At the PBEsol at r2SCAN's lattice level, the B_C–B_Si complex in 4H-SiC (P6₃mc, hexagonal) (4H, q = -1, Cs symmetry) shows an average B–C distance over 3 C neighbors of the defect B atom closest to C of 1.697 Å and an average B–Si distance over 3 Si neighbors of the defect B atom closest to Si of 1.940 Å.